Within r2SCAN, orthorhombic BaNiCrS$_{3}$ [Cmcm, #63] is found to have a magnetic moment of 0.33 μ_B/atom.
Within r2SCAN, TaFeNi2 [P4/mmm] is found to have a magnetic moment of 0.23 μ_B/atom.
hexagonal Zr$_{6}$MnSn$_{2}$ [P-62m, #189] was studied in r2SCAN, where its magnetic moment equals 0.30 μ_B/atom.
orthorhombic RuOF$_{3}$ [P2$_{1}$2$_{1}$2$_{1}$, #19] was studied in r2SCAN, where its magnetic moment equals 0.00 μ_B/atom.
Within r2SCAN, U4Pd11Ga20 [C2/m] is found to have a magnetic moment of 0.00 μ_B/atom.
Within r2SCAN+rVV10, triclinic C$_{10}$H$_{13}$CuN$_{3}$O$_{7}$ [P-1, #2] is found to have a magnetic moment of 0.03 μ_B/atom.
quadruple perovskite AgCu$_{3}$V$_{4}$O$_{12}$ was studied in r2SCAN, where its magnetic moment equals 0.00 μ_B/atom.
Within r2SCAN, orthorhombic ZrFeGe₃ [Pbcm, orthorhombic] is found to have a magnetic moment of 0.00 μ_B/atom.
Within r2SCAN, tetragonal Ca$_{2}$CoZnN [P4/mmm, #123] is found to have a magnetic moment of 0.00 μ_B/atom.
Within r2SCAN, Fe6GeB2 [Immm] is found to have a magnetic moment of 1.59 μ_B/atom.
monoclinic Ba$_{6}$Ca$_{2}$RuIr$_{3}$O$_{18}$ [Cm, #8] was studied in r2SCAN, where its magnetic moment equals 0.00 μ_B/atom.
Within r2SCAN, orthorhombic SrMnHf$_{2}$N$_{4}$ [Cmcm, #63] is found to have a magnetic moment of 0.00 μ_B/atom.